Simulation summary

| crystal | space group | functional | result |
|---|---|---|---|
| HfZr2O6 | Cm | DFT (PBEsol) | formation enthalpy -3.4 eV/atom |
| ordered In0.25Al0.75P0.5As0.5 | P-4m2 | PET-OMAD-S (machine-learned potential) | average κ_L at 300 K 14.71 W/m·K; lattice thermal conductivity perpendicular to the c axis at 300 K 17.82 W/m·K; lattice contribution to the c-axis thermal conductivity at 300 K 8.493 W/m·K; average lattice thermal conductivity of the isotopically pure crystal at 300 K 14.73 W/m·K |